Calculated properties

[HSE06 ΔSCF on r2SCAN+rVV10 geometries] α-cristobalite SiO2(101) with 4.9 single silanols per nm², C atom (in C12H14Y; bonded to 3 C and Y; one of 2 alike) of the adsorbed product of the step O-H* + Y(MeCp)3 → O-Y(MeCp)2* + MeCpH, coverage 0.61 per nm² (remark: its lab check passed, but had no case like this; the product may have lower forms): binding energy Eb of the carbon 1s level with respect to the vacuum level of the surface without adsorbates (calibrated to one measured line) = 289.53 eV